At the r2SCAN+SOC level, a (001)-oriented ZrB12 surface (Fm-3m) (t_film = 3.7 Å) shows a density of states within about 0.2 eV of the Fermi level of 0.463 states/eV per atom.
According to PBEsol, Br(Te) (4-fold site) in Cr4VTe8 (P-3m1) (site fraction 1/16) has a density of states within about 0.4 eV of the Fermi level of 0.567 states/eV per atom, a spin polarisation near the Fermi level of 64.91 %, a net spin moment of the cell of 26.4 μB and a largest spin moment on one atom of 3.078 μB.
At the HSE12 level, ordered Sc0.4In0.4Al0.2N (R-3m) shows a theoretical widest gap near the Fermi level of 2.967 eV and a theoretical gap between filled and empty levels of 2.967 eV.
At the PBEsol level, a (100)-oriented TaPd2Cu surface (I4/mmm) (t_film = 5.8 Å) shows a work function of 4.8 eV.
According to SCAN+rVV10, neutral B(i) in ordered Mg0.5Zn0.5Ni2 (F-43m) (24-atom simulation cell) has a density of states within about 0.4 eV of the Fermi level of 0.851 states/eV per atom.
At the mTASK level, neutral Ac(i) in AcOH (R-3m) (24-atom simulation cell) shows a net spin moment of the cell of 1 μB and a largest spin moment on one atom of 0.286 μB.
At the PBEsol level, ordered Ba0.5Sr1.5NiBiO6 (P-4m2) shows an energy of formation of -1.8 eV/atom.
At the r2SCAN level, a (10-11)-oriented Mn2Bi3 surface (R-3c) (t_film = 8.5 Å) shows a net moment of 1.6 μB/atom.
According to HSE06, a 2D sheet of MgSnGe2O6 (R3) (thickness 1 layer) has a theoretical smallest direct gap of 5.040 eV.
According to HSE06, a (11-20)-oriented ordered ZnS0.25Se0.5Te0.25 surface (R3m) (t_film = 6.0 Å) has a theoretical band gap of 2.9 eV.
According to r2SCAN, neutral Cu(La) in La2Ir3CuP4 (P-4m2) (30-atom cell, chemical potentials of the pure elements) has a defect formation energy of 5.0 eV.
According to HISS, a (110)-oriented Ta3MoN4 surface (P2/m) (t_film = 12.5 Å) has a work function of 4.5 eV.
At the MACE-MPA-0 (machine-learned potential) level, neutral Vac(Rb) in ordered Rb0.5K0.5CaSb (P4mm) (24-atom cell, chemical potentials of the pure elements) shows a defect formation energy of 1.2 eV.
At the HSE06 level, neutral Vac(Ag) in Rb2AgAuH6 (I4/mmm) (40-atom simulation cell) shows a net spin moment of the cell of 1 μB.
At the r2SCAN+SOC level, a (100)-oriented NbRu3 surface (I4/mmm) (t_film = 3.8 Å) (remark: doubtful: it includes the strain energy of another functional's geometry) shows a surface energy of 2.8 J/m2.
At the WC level, Ga substituting for Hg in NiHgF6 (R-3) (1 in 4) shows a net spin moment of the cell of 1 μB and a largest spin moment on one atom of 0.285 μB.
According to BEEF-vdW, a (10-10)-oriented Y3AgAl3Ge2 surface (P-62m) (t_film = 18.1 Å) has a density of states within about 0.2 eV of the Fermi level of 0.454 states/eV per atom.
According to HSE06, a (010)-oriented Cs2AgCl7 surface (I4/mmm) (t_film = 11.3 Å) has a theoretical smallest direct gap of 1.771 eV.
According to HSE06, Ba2MgPtO6 (Fm-3m) has a density of states within about 0.4 eV of the Fermi level of 0.580 states/eV per atom.
At the HSE06 level, CsCuSe4 (P2_12_12_1) shows a theoretical widest gap near the Fermi level of 1.986 eV and a theoretical gap between filled and empty levels of 1.986 eV.
At the r2SCAN level, a (010)-oriented Sc5Bi surface (Cmmm) (t_film = 7.0 Å) shows a work function of 3.7 eV.
According to r2SCAN+D3(BJ), a 2D sheet of stibnite (Sb2S3) (N = 2 layers) has a cleavage energy of 0.5 J/m2.
At the OFR2 level, Y3Sc5C2N2S4 (Cm) shows a density of states within about 0.4 eV of the Fermi level of 0.257 states/eV per atom.
At the r2SCAN level, Al(Ge) in Ni5Ge3 (P6_3/mcm) (site fraction 1/12) shows a density of states within about 0.4 eV of the Fermi level of 0.393 states/eV per atom.
According to r2SCAN, In2SnS (I-42d) has a lattice constant a of 6.240 Å and a lattice constant c of 12.77 Å.
According to HSE06, neutral Vac(N) in Ti4N (Pm-3m) (in the nitrogen-rich limit, using a cell of 35 atoms) (remark: doubtful: it includes the strain energy of another functional's geometry) has a defect formation energy of 4.4 eV.
According to PBEsol, a (10-10)-oriented ScGaAl2O6 surface (P-3m1) (t_film = 10.9 Å) has a surface energy of 1.3 J/m2.
At the LDA level, Mn2CoNi3Au2N (Fmm2) (remark: doubtful: it includes the strain energy of another functional's geometry) shows an energy of mixing from Mn2Ni4Au2N and Mn2Co4Au2N in the I4/mmm structure of -1.122 meV/atom.
At the PBEsol level, neutral Vac(In) (site 1 of 5) in In5GaAs6 (P3m1) (36-atom cell, chemical potentials of the pure elements) (remark: doubtful) shows a defect formation energy of 3.0 eV.
According to mBJ, NaTiIrSn (F-43m) has an onset of strong absorption (10 per μm) of 1.643 eV, a reflectance at 589 nm of 60.71 %, a refractive index at 589 nm of 5.874, an extinction coefficient at 589 nm of 3.542, a refractive index at 193 nm of 1.817 and an extinction coefficient at 193 nm of 2.218.
At the r2SCAN level, Rh3Pt (P6_3/mmc) shows a density of states within about 0.4 eV of the Fermi level of 1.767 states/eV per atom.
According to optB86b-vdW, a (100)-oriented BaRu2O6 surface (Pbam) (t_film = 12.0 Å) has a density of states within about 0.2 eV of the Fermi level of 0.599 states/eV per atom.